InMe3 adsorbed on Si(100)-(2×1), with one NH2 and one H on each dimer, and every NH2 on the same side of the row (coverage 0.85 per nm², intact) was studied in ωB97M-V//r²SCAN+rVV10 (remark: not checked against measurements), where its electronic adsorption energy ΔE_ads, exothermic negative equals -0.97 eV. Within rev-vdW-DF2//r²SCAN+rVV10, acetylacetone (enol) adsorbed on fluorinated rutile SnO2(110), with 4.7 terminal F and 4.7 bridging F per nm² (coverage 0.78 per nm², intact) (remark: not checked against measurements; depends on the slab's thickness) is found to have an electronic adsorption energy ΔE_ads, exothermic negative of -0.76 eV. MeNHNH2 adsorbed on α-cristobalite SiO2(101) with 4.9 single silanols per nm² (coverage 0.61 per nm², intact) was studied in HSE06-D3//r²SCAN+rVV10 (remark: the same calculation in r2SCAN+rVV10 missed its lab check), where its electronic adsorption energy ΔE_ads, exothermic negative equals -1.00 eV. atomic Cl adsorbed on Co/Si-terminated CoSi(100) precovered with 20.5 Co per nm² (1.17 nm² cell) was studied in r²SCAN+rVV10//rev-vdW-DF2 (remark: the same calculation in rev-vdW-DF2 missed its lab check on clean surfaces; the energy of spin polarization is rev-vdW-DF2's; the slab's lower magnetic state isn't used), where its adsorbate binding energy (negative = attractive) equals -4.19 eV. Within ωB97M-V//r²SCAN+rVV10, NF3 on clean α-Al2O3(0001) (coverage 0.73 per nm², intact) (remark: not checked against measurements; at best metastable, as a reacted form is lower in r2SCAN+rVV10) is found to have an electronic adsorption energy ΔE_ads, exothermic negative of -0.57 eV. Within optB88-vdW//rev-vdW-DF2, CH4 adsorbed on the Rh(111) surface precovered with 4.0 × 10^14 CHC/cm² (1.01 nm² cell) (remark: the same calculation in rev-vdW-DF2 missed its lab check on clean surfaces; the surface itself rearranges) is found to have an adsorbate binding energy (negative = attractive) of -0.29 eV and a shift in adsorption energy vs. the clean surface (positive if weaker) of -0.10 eV. cyclo[C(CH(CH3)2)CH2CH2C(CH3)CHCH]* on Ru(10-11) was studied in r²SCAN+rVV10//rev-vdW-DF2 (remark: the same calculation in rev-vdW-DF2 missed its lab check; some starts fell apart, so it may be short-lived), where its adsorbate binding energy (negative = attractive) equals -3.41 eV and its formation energy with CH4(g) and H2(g) as reference states equals 6.42 eV. atomic I adsorbed on Si-terminated tetragonal MoSi2(112) precovered with 7.3 Si per nm² (1.24 nm² cell) was studied in rev-vdW-DF2 (remark: this method missed its lab check on clean surfaces; the surface itself rearranges; the layer rearranges into a lower form than its reference; the search may have missed a lower arrangement of the layer), where its adsorbate binding energy (negative = attractive) equals -2.59 eV and its shift in adsorption energy vs. the clean surface (positive if weaker) equals 0.12 eV. Within vdW-DF2, EtSH adsorbed on TiN(111), with a full layer of NH in the places of the next N (coverage 1.08 per nm², intact) (remark: not checked against measurements; an idealized termination) is found to have an electronic adsorption energy ΔE_ads, exothermic negative of -0.36 eV. acetylacetone (enol) adsorbed on fluorinated monoclinic HfO2(001), with 7.6 bridging F per nm² (coverage 0.95 per nm², intact) was studied in r²SCAN+rVV10 (remark: not checked against measurements; one of several forms of this termination; the surface is metastable, as it has a lower form), where its electronic adsorption energy ΔE_ads, exothermic negative equals -1.58 eV. SiH2I2/(2×1)-O/W(110) with half a monolayer of threefold-site O (coverage 0.88 per nm², intact) was studied in vdW-DF2 (remark: not checked against measurements; at best metastable, as a reacted form is lower in r2SCAN+rVV10), where its electronic adsorption energy ΔE_ads, exothermic negative equals -0.56 eV. C2H6 adsorbed on Co/Si-terminated CoSi2(110) was studied in RPBE//rev-vdW-DF2 (remark: the same calculation in rev-vdW-DF2 missed its lab check), where its adsorbate binding energy (negative = attractive) equals 0.13 eV and its formation energy with CH4(g) and H2(g) as reference states equals 0.96 eV. Within rev-vdW-DF2//r²SCAN+rVV10, CH4 on hydroxylated bixbyite Y2O3(111) with 3.1 bridging OH per nm² (coverage 0.52 per nm², intact) (remark: not checked against measurements) is found to have an electronic adsorption energy ΔE_ads, exothermic negative of -0.24 eV. Within RPBE-D3//r²SCAN+rVV10, Ti(OiPr)4 adsorbed on a free monolayer of MoS2 (coverage 0.72 per nm², intact) (remark: not checked against measurements) is found to have an electronic adsorption energy ΔE_ads, exothermic negative of -1.05 eV. MoCp(CO)2(NO) adsorbed on Mo(110) precovered with 11.4 H per nm² (1.75 nm² cell) was studied in optB88-vdW//rev-vdW-DF2 (remark: the same calculation in rev-vdW-DF2 missed its lab check on clean surfaces; an adsorbed state may be short-lived), where its adsorbate binding energy (negative = attractive) equals -5.11 eV. SiH3(NiPr2) adsorbate on hexagonal La2O3(0001) bearing 10.0 OH per nm² from hydroxylation (coverage 0.83 per nm², intact) was studied in rev-vdW-DF2//r²SCAN+rVV10 (remark: not checked against measurements; one of several forms of this termination; the surface is metastable, as it has a lower form), where its electronic adsorption energy ΔE_ads, exothermic negative equals -0.75 eV.